According to r²SCAN+U, monoclinic NiCrO5P (C2/c) has a hole eff. mass (10° from [101]) of 1.2 m_e, a hole mass along the b-axis of 4.3 m_e and a hole eff. mass (6° from [10−1]) of 9.1 m_e.
At the r²SCAN+U level, rhombohedral Ni3Fe2TiP6O24 (R3) shows a Ni 3d electron count per atom (filled states) of 8.1, a centroid of the occupied Ni 3d PDOS (E_VBM = 0) of -2.74 eV, a Fe 3d electron count per atom (filled states) of 5.6, a centroid of the occupied Fe 3d PDOS (E_VBM = 0) of -6.89 eV, a Ti 3d electron count per atom (filled states) of 1.9 and a centroid of the occupied Ti 3d PDOS (E_VBM = 0) of -4.46 eV.